First-principles data

When the abstraction reaction HfF4 + GeH3 → HfF3 + GeH3F in the gas phase is calculated with PW6B95-D3(BJ)//ωB97X-D3(BJ) (remark: the same calculation in ωB97M-V missed its lab check on transition metals' reaction enthalpies; strong spin-orbit coupling is left out), the enthalpy change of the reaction at 298 K is 126.0 kJ/mol.
When the abstraction reaction MoCl4 + SiCl3 → MoCl3 + SiCl4 in the gas phase is calculated with PW6B95-D3(BJ)//ωB97X-D3(BJ) (remark: the same calculation in ωB97M-V missed its lab check on transition metals' reaction enthalpies), the enthalpy change of the reaction at 298 K is -111.0 kJ/mol.